Formula & System & Theory & Remark & Result \\
\hline
polar o-phase (Pca21) HfO$_{2}$ (101) film with 8 layers of metal ions and vacuum on both sides & polar axis along c, 1 H$_{2}$O adsorbed on each surface and 1 H⁺ transferred from the positive to the negative surface per 36 Å² cell & LDA on r²SCAN+rVV10 geometries & not checked against measurements & specific surface energy (mean of both faces, relative to the crystal and free H2O at 0 K) 0.94 J/m²; energy above the monoclinic bulk (space group P21/c), with H$_{2}$O referenced to the free molecule at 0 K 316.8 meV per cation; parent bulk phase energy with the monoclinic (P21/c) bulk set to zero 48.6 meV per cation; ΔE per cell for H$_{2}$O uptake by the bare film (ΔE < 0 is favorable) -5.732 eV \\
free-standing (112) slab of tetragonal (P42/nmc) ZrO$_{2}$ with 6 cation layers & indexing cell: 3.6 × 3.6 × 5.2 Å, adsorbates: none, symmetry: constrained & HSE06 on r²SCAN+rVV10 geometries & not checked against measurements; keeps its phase only while its symmetry is held & specific surface energy (mean of both faces) 1.58 J/m²; relative energy ΔE referenced to monoclinic P21/c bulk 704.9 meV per cation; magnitude of the vacuum potential step across the slab 0.00 eV \\
free-standing (110) slab of tetragonal (P42/nmc) Hf$_{0.5}$Zr$_{0.5}$O$_{2}$ with 8 cation layers & indexed on a 3.6 × 3.6 × 5.2 Å cell, Hf and Zr in alternate planes, in-plane lattice relaxed, with areas as cut, bare & PBEsol on r²SCAN+rVV10 geometries & not checked against measurements & specific surface energy (mean of both faces) 1.66 J/m²; relative energy ΔE referenced to monoclinic P21/c bulk 445.6 meV per cation; parent bulk phase energy with the monoclinic (P21/c) bulk set to zero 106.6 meV per cation; magnitude of the vacuum potential step across the slab 0.01 eV \\
a free-standing (101) film of 2 cation layers cut from rutile (P42/mnm) TiO2 & bare & HSE06 on r²SCAN+rVV10 geometries & not checked against measurements & specific surface energy (mean of both faces) 0.97 J/m²; magnitude of the vacuum potential step across the slab 0.00 eV \\